Calculated properties

crystal; space group; system; measured; functional; result
NaLiAu2Ge2; Imm2; -; -; DFT-r2SCAN; "density ρ 8.30 g/cm3; E_compound − E_competing phases 6 meV per atom; cohesive energy (E_coh) 3.22 eV per atom; Fermi-level density of states 0.25 per eV per atom"
Cu2CdGeTeS3; Cm; -; -; r²SCAN+rVV10; "density ρ 5.18 g/cm3; E_compound − E_competing phases 39 meV per atom; cohesive energy (E_coh) 3.58 eV per atom"
Ti6TaRe2; I4/mmm; -; -; DFT-r2SCAN; "density ρ 9.39 g/cm3; E_compound − E_competing phases 87 meV per atom; cohesive energy (E_coh) 5.80 eV per atom; Fermi-level density of states 1.08 per eV per atom"
Mn3FeGe2; Amm2; spin-restricted; -; r²SCAN+rVV10; "density ρ 8.70 g/cm3; cohesive energy (E_coh) 3.47 eV per atom; Fermi-level density of states 1.278 per eV per atom"
SrNi4O8; R-3m; -; -; DFT-r2SCAN; "density ρ 4.52 g/cm3; E_compound − E_competing phases -12 meV per atom; cohesive energy (E_coh) 4.70 eV per atom"
ZrTi2Ge; Cmcm; -; -; r²SCAN+rVV10; "density ρ 6.02 g/cm3; E_compound − E_competing phases 5 meV per atom; cohesive energy (E_coh) 5.60 eV per atom; Fermi-level density of states 0.68 per eV per atom"
ZnCo15(CO3)16; R-3; -; -; r²SCAN+U; "density ρ 4.23 g/cm3; E_compound − E_competing phases 0 meV per atom"
Hf4CN3; R-3m; -; -; DFT-r2SCAN; "density ρ 13.48 g/cm3; E_compound − E_competing phases 23 meV per atom; cohesive energy (E_coh) 7.65 eV per atom; Fermi-level density of states 0.26 per eV per atom"
RhIn15Ga16Sb32; C2; -; -; r²SCAN+rVV10; "density ρ 5.70 g/cm3; E_compound − E_competing phases 51 meV per atom; cohesive energy (E_coh) 3.04 eV per atom"
NbSn; Pnma; -; -; DFT-r2SCAN; "density ρ 8.12 g/cm3; E_compound − E_competing phases 222 meV per atom; cohesive energy (E_coh) 4.79 eV per atom; Fermi-level density of states 0.70 per eV per atom"
Mn2Co; I4/mmm; -; -; DFT-r2SCAN; "density ρ 7.45 g/cm3; E_compound − E_competing phases -79 meV per atom; cohesive energy (E_coh) 3.96 eV per atom; Fermi-level density of states 0.15 per eV per atom"
titanium monosulfide; P6_3/mmc; -; density = 4.46 g/cm³ (hexagonal, theoretical density); DFT-r2SCAN; "density ρ 4.48 g/cm3; cohesive energy (E_coh) 5.40 eV per atom; Fermi-level density of states 0.706 per eV per atom"
Ca2HgN2; I4/mmm; -; -; DFT-r2SCAN; "density ρ 6.00 g/cm3; E_compound − E_competing phases 44 meV per atom; cohesive energy (E_coh) 3.52 eV per atom"
NaBa3SbO6; R-3c; -; -; DFT-r2SCAN; "density ρ 5.94 g/cm3; E_compound − E_competing phases -104 meV per atom; cohesive energy (E_coh) 4.96 eV per atom"
Sr7NiTi6Ir2O24; P1; -; -; DFT-HSE06; "density ρ 6.04 g/cm3; E_compound − E_competing phases 48 meV per atom"
Mg5Te4S; I-4; -; -; r²SCAN+rVV10; "density ρ 3.58 g/cm3; E_compound − E_competing phases 28 meV per atom; cohesive energy (E_coh) 3.34 eV per atom"